Computed values

Calculations on Na$_4$TiO$_4$ (Cmcm) with r²SCAN+rVV10 yield a formation energy per atom of -2.29 eV per atom.
With hybrid DFT (HSE06), we obtain for SrNb$_2$O$_6$ (P$\bar{3}$) a formation energy per atom of -2.96 eV per atom.
With DFT (r2SCAN), we obtain for CaLu$_3$Pd$_4$ (Im$\bar{3}$m) a formation energy per atom of -0.86 eV per atom.
With r²SCAN+rVV10, we obtain for PdICl (P21/c) a formation energy per atom of -0.48 eV per atom.
With PBE0, we obtain for RbTaO2(OH)2 (P31m) a formation energy per atom of -2.07 eV per atom.
Calculations on CaSbI$_2$ (P$\bar{3}$m1) with rev-vdW-DF2 yield a formation energy per atom of -1.20 eV per atom.
With r²SCAN+rVV10, we obtain for ordered In$_{0.5}$Ga$_{0.5}$S (R3m) a formation energy per atom of -0.70 eV per atom.
With DFT (r2SCAN), we obtain for Lu$_2$Y$_2$ThIn$_3$ (Cmcm) a formation energy per atom of -0.47 eV per atom.
With r²SCAN+rVV10, we obtain for Ba$_2$NF (P$\bar{3}$m1) a formation energy per atom of -2.03 eV per atom.
With DFT (r2SCAN), we obtain for BaAgSn3 (I4mm) a formation energy per atom of -0.44 eV per atom.
With DFT (r2SCAN), we obtain for Na$_7$(HPO$_4$)$_2$(PO$_4$) (Pmn2$_1$) a formation energy per atom of -2.20 eV per atom.
With r²SCAN+rVV10, we obtain for TiTa6W (R3m) a formation energy per atom of 0.00 eV per atom.
Calculations on HgGa$_3$ (R$\bar{3}$m) with r²SCAN+rVV10 yield a formation energy per atom of 0.13 eV per atom.
With r²SCAN+rVV10, we obtain for IrAsSe (Pca21) a formation energy per atom of -0.63 eV per atom.
With r²SCAN+rVV10, we obtain for Hf$_2$CoIrBi$_2$ (I$\bar{4}$2d) a formation energy per atom of -0.51 eV per atom.
Calculations on TaWSe (P4/nmm) with DFT (r2SCAN) yield a formation energy per atom of -0.33 eV per atom.